DFT results

Hf2Ti2S4TeSe3, sheet, -1.5% uniaxial strain along a shortest lattice vector
functional: revPBE
remark: doubtful
valence band maximum below the vacuum level: 5.28 eV

SnPbBi4Te8, sheet
functional: HSE06@PBE
remark: doubtful
valence band maximum below the vacuum level: 5.41 eV

ordered W0.5Mo0.5Se2, ultrathin sheet
functional: BLYP
valence band maximum below the vacuum level: 4.96 eV

CdBr2 (cadmium bromide), ultrathin sheet
functional: r2SCAN+rVV10
valence band maximum below the vacuum level: 7.56 eV

MnCl2 (manganese(II) chloride), ultrathin sheet, on the lattice of MgCl2
functional: PBE
valence band maximum below the vacuum level: 6.32 eV

InS (indium monosulfide), ultrathin sheet
functional: PBEsol
valence band maximum below the vacuum level: 6.40 eV

GeTaVS6, ultrathin sheet, +1.5% uniaxial strain in its plane, at right angles to a shortest lattice vector
functional: SCAN
valence band maximum below the vacuum level: 5.68 eV

SnZrS2Se2, ultrathin sheet
functional: PBE
valence band maximum below the vacuum level: 6.22 eV